At the rev-vdW-DF2 level, the surface step TiBr₄* + SiH₃* → TiBr₃* + SiH₃Br* at the (131) surface of C54-phase TiSi₂ with mixed Si/Ti termination (axes a < b < c) (remark: a lower path, on which other bonds change too, may exist) shows a stretched Ti-Br bond length in the TS geometry (bond breaking) of 3.12 Å, a Br-Si separation at the saddle point for the nascent bond of 3.23 Å, an imaginary frequency of the transition state (magnitude, rigid slab) of 58 1/cm, a Bader charge on the adsorbate in the transition state (net) of -1.03 e and a ZPE difference between transition state and initial state of 0.01 eV.